Simulation summary

Calculations on yavapaiite-type HfBaP2O8 with PBEsol yield a volume of 15 Å³ per atom.
With r2SCAN, we obtain for Sn2SeS in #12 a volume of 26 Å³ per atom.